a regular Hf atom (as a self-trapping site) near the interface of HfO2/SiO2 on Si(110) (1.8 Å into the amorphous HfO2 from interface 3, the second interface of SiO2 with HfO2, at a site bonded to 5 O) was studied in HSE (remark: one site in one model), where its net spin moment of the cell at charge 0 equals 0.00 Bohr magnetons. Within HSE, interstitial oxygen near the interface between HfO₂ and Ge(001) (5.9 Å into the amorphous HfO2 from interface 1, the upper (001) face of Ge against HfO2, bonded to 3 Hf + 1 O at charge 0, bonded to 3 Hf at charge -2) (remark: one site in one model; the defect moves or rebonds away from this site; its depth differs with its charge) is found to have a net spin moment of the cell at charge -2 of 0.00 Bohr magnetons, a shortest bond length of the O atom, to Hf, charge state -2 of 1.953 Å and an atomic charge of O in the intrinsic atomic orbital basis, charge state -2 of -0.73 e.